HSE gives Te_Se adjacent to V_Se in the same Se plane, free-standing 2H-WSe₂ single layer (remark: not checked against measurements) a ΔHf for q = 0 with solid Te and solid Se as reservoirs of 3.72 eV.